## CrMoC2 in P-3m1, trigonal
r²SCAN results
lattice constant a: 5.662 Å
lattice constant c: 5.451 Å